Calculated properties

We ran r²SCAN on monoclinic InCr5S8 (indium chromium sulfide) [C2/m] and found that its net magnetic moment is 0.00 μB/atom.
When B2 GdZn is calculated with r²SCAN, the net magnetic moment is 3.87 μB/atom. When it is measured, the saturation moment per atom is 3.75 μB (printed per Gd atom).